Computed values

| formula | system | theory | remark | result |
|---|---|---|---|---|
| clean TiN(100) | reaction Mo(CO)6 → Mo(CO)5* + CO* at a full inhibitor layer of trimethoxy(phenyl)silane (bound by SiPh(OMe)3 → SiC8H11O2* + CH3O*; 1.1 per nm²), A = 1.78 nm², P = 10 Pa | transition-state theory on r2SCAN+rVV10 | not checked against measurements; from a constrained structure, not a true saddle; with estimated vibrations | log10 of the reverse rate constant in s⁻¹ (250 °C) 7.3; log10 of the forward rate per site in s⁻¹, ignoring the reverse reaction (250 °C) 4.2 |
| HfO$_{2}$ (amorphous, bare surface) | reaction Ru(tmm)(CO)3 → RuC7H6O3* (in which its C bonds to the surface's O; Ru(tmm)(CO)3 = tricarbonyl(trimethylenemethane)ruthenium), A = 1.19 nm², P = 10 Pa | transition-state theory on HSE06-D3(BJ)//r2SCAN+rVV10 | r2SCAN+rVV10 missed its lab check on sticking probabilities; one patch of a glass that a learned potential made | log10 of the reverse rate constant in s⁻¹ (250 °C) 6.7 |
| bare W(110) slab | reaction C3H7Si* → C3H7* + Si* at a full inhibitor layer of trichloro(propyl)silane (bound by Si(nPr)Cl3 → SiC3H7* + 3 Cl*; 1.3 per nm²), cell footprint 1.48 nm² | transition-state theory on r2SCAN+rVV10 | this method missed its lab check on layers' densities and losses; the products may lie far above their lowest places; with estimated vibrations | log10 of the reverse rate constant in s⁻¹ (250 °C) 10.4 |